DFT results

LAK gives the tantalum nickel silicide TaNiSi (space group F$\bar{4}$3m) a ΔE$_{f}$ of -0.25 eV per atom. MACE-MPA-0 (machine-learned potential) predicts that the ruthenium phosphide Ru$_{2}$P$_{3}$ (space group P6$_{3}$/mmc) has a ΔE$_{f}$ of -0.17 eV per atom. PBE+U gives Sr3Mn2MoO9 (space group P63/mmc) a ΔE$_{f}$ of -2.55 eV per atom. LDA gives the lanthanum nickel tin germanide LaNi$_{2}$SnGe (space group I4mm) (remark: doubtful: it includes the strain energy of another functional's geometry) a ΔE$_{f}$ of -0.61 eV per atom. SCAN gives the strontium lead titanium oxide SrPbTi$_{2}$O$_{6}$ (space group Amm2) (remark: doubtful: it includes the strain energy of another functional's geometry) a ΔE$_{f}$ of -3.06 eV per atom. PBE gives intermetallic TaCo$_{12}$Ga$_{3}$ (space group P4/mmm) a ΔE$_{f}$ of -0.10 eV per atom. LDA predicts that intermetallic TiNbCo$_{4}$Al$_{2}$ (space group Pmm2) (remark: doubtful: it includes the strain energy of another functional's geometry) has a ΔE$_{f}$ of -0.29 eV per atom. PBEsol predicts that 2-MnP$_{4}$ (space group P$\bar{1}$) has a ΔE$_{f}$ of -0.47 eV per atom. PBEsol gives the strontium manganese phosphide SrMnP$_{2}$ (space group P4/nmm) (remark: not the ground state) a ΔE$_{f}$ of -0.72 eV per atom. PBE+D3 gives the magnesium zinc selenide MgZnSe$_{2}$ (space group P3m1) (P3m1-type order, 12% pairs of dissimilar atoms) (remark: doubtful: it includes the strain energy of another functional's geometry) a ΔE$_{f}$ of -0.93 eV per atom. MACE-MPA-0 (machine-learned potential) gives BiSb (space group P21/m) a ΔE$_{f}$ of 0.01 eV per atom. MS2 predicts that ZnTiO$_{2}$Cl$_{2}$ (space group Pmm2) (remark: doubtful: it includes the strain energy of another functional's geometry) has a ΔE$_{f}$ of -2.01 eV per atom. r2SCAN predicts that the aluminum gallium nitride AlGa$_{5}$N$_{6}$ (space group P3m1) has a ΔE$_{f}$ of -0.78 eV per atom. PBEsol predicts that Cd$_{3}$SeTe$_{2}$ (space group P$\bar{3}$m1) has a ΔE$_{f}$ of -0.31 eV per atom. PBEsol predicts that TiSiC$_{2}$ (space group Pmm2) (remark: doubtful: it includes the strain energy of another functional's geometry) has a ΔE$_{f}$ of 0.28 eV per atom. r2SCAN predicts that the niobium vanadium nitride NbVN$_{2}$ (space group Cm) has a ΔE$_{f}$ of -1.28 eV per atom. MACE-MPA-0 (machine-learned potential) gives the tin lead germanide SnPbGe$_{2}$ (space group Pmm2) a ΔE$_{f}$ of 0.24 eV per atom. LDA predicts that the vanadium platinum silicide VPt$_{2}$Si$_{3}$ (space group Pmc2$_{1}$) has a ΔE$_{f}$ of -0.69 eV per atom. PBE+D2 gives Al$_{2}$AsSb (space group R3m) a ΔE$_{f}$ of -0.25 eV per atom. PBE gives PbSi5 (space group C2/m) (remark: doubtful: it includes the strain energy of another functional's geometry) a ΔE$_{f}$ of 0.19 eV per atom. PBE+U gives the barium manganese oxide BaMn$_{4}$O$_{6}$ (space group P$\bar{4}$m2) a ΔE$_{f}$ of -1.92 eV per atom. PET-OMat-S (machine-learned potential) gives intermetallic RuCoNiAl (space group F$\bar{4}$3m) a ΔE$_{f}$ of -0.17 eV per atom. PET-MAD-S 1.6 (machine-learned potential) predicts that the aluminum gallium phosphide AlGa$_{3}$P$_{4}$ (space group P$\bar{4}$3m) has a ΔE$_{f}$ of -0.57 eV per atom. SevenNet-0 (machine-learned potential) predicts that Sn$_{3}$Ge$_{3}$N$_{8}$ (space group R$\bar{3}$m) has a ΔE$_{f}$ of 0.10 eV per atom. PET-MAD-S 1.6 (machine-learned potential) predicts that Na$_{4}$SbTaAs$_{4}$ (space group I222) has a ΔE$_{f}$ of -0.40 eV per atom. SCAN predicts that MoSSe (space group P$\bar{6}$m2) (remark: doubtful: it includes the strain energy of another functional's geometry) has a ΔE$_{f}$ of -0.81 eV per atom. PBEsol gives K$_{3}$SbS$_{3}$ (space group R3c) a ΔE$_{f}$ of -0.97 eV per atom. PBE gives CsCl-type MnHg (space group Pm$\bar{3}$m) (remark: not the ground state; doubtful: it includes the strain energy of another functional's geometry) a ΔE$_{f}$ of 0.29 eV per atom. Measurements on MnHg (Pm-3m) find a formation enthalpy of -1 kcal/mol. PBE gives SiSn (space group R-3m) a ΔE$_{f}$ of 0.22 eV per atom. PBE gives MgZnO2 (space group R3m) (remark: doubtful: it includes the strain energy of another functional's geometry) a ΔE$_{f}$ of -1.97 eV per atom. r2SCAN gives HgMgSeTe (space group P4/mmm) (remark: doubtful: it includes the strain energy of another functional's geometry) a ΔE$_{f}$ of -0.59 eV per atom. LDA predicts that intermetallic AgGa$_{4}$ (space group P$\bar{6}$m2) has a ΔE$_{f}$ of 0.05 eV per atom.